DFT results

crystal  method  oxygen coverage [ML]
O_ads on Ru(0001) covered with one monolayer of Pt and then dosed with 10 L of O2 at 450 K  kinetic Monte Carlo on the mean of r²SCAN and BEEF-vdW  0.00
O_ads on Au(111) covered with one monolayer of Pd and then dosed with 30 L of O2 at 400 K  kinetic Monte Carlo on BEEF-vdW (Quantum ESPRESSO)  0.032